Calculated properties

HSE06 run on Sr3Ag2S4 (P63mc, No. 186) finished: calculated smallest valence-to-conduction band separation at the same k-point = 2.66 eV, calculated band gap in the presence of spin-orbit coupling = 2.63 eV
HSE06 run on Cu2SiSe3 (P1, No. 1) finished: calculated smallest valence-to-conduction band separation at the same k-point = 1.31 eV, calculated band gap in the presence of spin-orbit coupling = 1.29 eV, density = 5.16 g/cc, energy relative to competing phases = -16 meV atom⁻¹ [lab value: Cu2SiSe3 (β, monoclinic, Cc): density 5.15 g/cm³]